Simulation summary

Co₈Ni in I4/mmm, neutral C interstitial, 27-atom cell, Ni-rich by DFT (r2SCAN) -> formation energy 1.47 eV
Pt₂AgAuGa₄ in Pm by WC (remark: doubtful: it includes the strain energy of another functional's geometry) -> energy of mixing from PtAuGa2 and PtAgGa2 in the Pmc21 structure -2.420 meV/atom
MgPb₂SSe₂(100) surface in Imm2, 6.1 Å film by r2SCAN+SOC (remark: doubtful: it includes the strain energy of another functional's geometry) -> surface energy 0.69 J/m2
ordered In₀.₁₂₅Ga₀.₇₅Al₀.₁₂₅Sb in P1 by DFT (r2SCAN) -> lattice constant a 4.380 Å, lattice constant b 7.581 Å, lattice constant c 15.16 Å
CuZnCr₄S₈ in I4̄m2, neutral interstitial Cu, 28-atom cell by DFT (PBEsol) -> density of states within about 0.4 eV of the Fermi level 0.274 states/eV per atom, spin polarisation near the Fermi level 76.15 %, net spin moment of the cell 22.95 μB, largest spin moment on one atom 2.647 μB
Ru₂Si(001) surface in C2/m, 10.8 Å film by HSE12s -> calculated band gap 0.00 eV
ordered Ge₀.₇Si₀.₃ in I4̄m2, In-on-Ge substitution (site 3 of 4), 1 in 21 by PET-MAD-S 1.6 (machine-learned potential) -> substitution energy 0.43 eV
LaPbSbO₆(112̄0) surface in P312, 10.9 Å film by DFT (PBEsol) -> surface energy 1.08 J/m2
Nb₆ON₅ in I4/mmm by SOGGA -> density of states within about 0.4 eV of the Fermi level 0.596 states/eV per atom
Zr₂Ni₇(001) surface in C2/m, 11.9 Å film by EAM (force field) -> surface energy 2.02 J/m2
UBC in Cmcm by DFT (r2SCAN) -> volume 11.8 Å³/atom
HfTi4C2N3 in R3m, Zr substituting for Ti (site 3 of 4), 1 in 16 by HISS -> density of states within about 0.4 eV of the Fermi level 0.255 states/eV per atom
Cr₂Ti₂WC₅ in R3̄m by DFT (PBEsol) -> density of states within about 0.4 eV of the Fermi level 0.513 states/eV per atom, spin polarisation near the Fermi level 19.72 %, largest spin moment on one atom 1.060 μB
Ni₆AuZn₅(001) surface in P2/m, 18.7 Å film by r2SCAN+rVV10 -> density of states within about 0.2 eV of the Fermi level 0.406 states/eV per atom
α-bismuth, Al substitutional, 1 in 32 by DFT (r2SCAN) (remark: doubtful) -> substitution energy 0.94 eV
rock-salt ZrC in Fm-3m, Ge substituting for C, 1 in 16 by DFT (PBEsol) -> substitution energy 2.43 eV
Au₆Ag₂Ge(010) surface in Cmmm, 21.1 Å film by hybrid DFT (HSE06) -> calculated band gap 0.00 eV
MgCu₉In₂ in C2/m by DFT (PBEsol) (remark: doubtful: it relaxed to a cell whose proportions differ from the given one's by over 8%) -> density of states within about 0.4 eV of the Fermi level 0.375 states/eV per atom
Ba3RhC3N3 in P63/m, (0001) surface, 5.7 Å film by vdW-DF-cx -> calculated smallest direct gap 0.604 eV
Mg₃Sc₄Rh in P4/mmm, neutral Sc vacancy (12-fold site), 32-atom cell by DFT (r2SCAN) -> mean outward shift of the defect site's first shell of neighbours -0.071 Å, largest shift of a host atom 0.123 Å
LaAc in P4/mmm by DFT (r2SCAN) -> volume 41.3 Å³/atom
Hf4CN in Cmmm, (010) surface, 15.1 Å film by hybrid DFT (HSE06) -> calculated band gap 0.00 eV
CaMgCu in P4/nmm by r2SCAN+SOC -> density of states within about 0.4 eV of the Fermi level 0.539 states/eV per atom
PtNi₃Al₄(100) surface in I4/mmm, 8.2 Å film by hybrid DFT (HSE06) (remark: doubtful: it includes the strain energy of another functional's geometry) -> surface energy 1.56 J/m2